Calculations on LiPt [P-6m2] with WC yield an electronic density of states near the Fermi level (within about 0.2 eV) of 0.302 states/eV per atom, an average v_F of 8.743 10⁵ m/s, a polarization-averaged intraband plasma energy of 6.898 eV, a ħω_p,ab of 8.115 eV, a free-carrier plasma energy in the c direction of 3.326 eV and a direction-averaged ρλ of 9.693 10⁻¹⁶ Ω m².